Computed values

Q: What does r²SCAN give for C on O's site with added H near the interface of amorphous Al2O3 on bixbyite In2O3(001) (0.4 Å into the amorphous Al2O3 from interface 1) (remark: one site in one model; one charge is only metastable; includes a wider rearrangement of the stack; the same calculation in HSE06 missed its lab check)?
A: The thermodynamic charge transition level ε(+3/+2) above the valence-band maximum of bixbyite In₂O₃ is 2.02 eV and the thermodynamic charge transition level ε(+2/+1) above the valence-band maximum of bixbyite In₂O₃ is 2.06 eV.